Calculated properties

Compound, Symmetry, Method, Remark, Energy relative to the Pnnm structure [meV/atom]
rutile-type CaBr2, -, SevenNet-0+D3(BJ) (machine-learned potential), -, 3.17
SrCl2, I41/amd, SevenNet-l3i5 (machine-learned potential), doubtful, 11.18
FeSb2, I4/mcm, PET-OMat-S (machine-learned potential), not the ground state, 179.2
pyrite-type CoTe2, -, LDA, doubtful: it includes the strain energy of another functional's geometry, 12.16
MnS2, Fd-3m, LDA, doubtful: it includes the strain energy of another functional's geometry, 218.2
InS, F-43m, SCAN, doubtful: it includes the strain energy of another functional's geometry, 383.4
PtGe2, I4/mmm, rSCAN, doubtful: it includes the strain energy of another functional's geometry, 445.6
CdCl2, Pbcn, r²SCAN, -, 2.31